Compound, Case, Functional, Result
[VF(H2O)5]2+ (solvent: water), "triplet state, octahedral geometry", ωB97M-V/SMD//B3LYP-D4 with no outer waters, Wiberg bond order from V to F 0.70; lowest Wiberg bond order from V to water 0.32; highest Wiberg bond order from V to water 0.38
[VOF(OH)2] in aqueous solution, "tetrahedral configuration, multiplicity 1", ωB97M-V/SMD//B3LYP-D4 with no outer waters, Wiberg bond order from V to F 0.71; Wiberg bond order from V to oxo 2.04; Wiberg bond order from V to hydroxide 1.01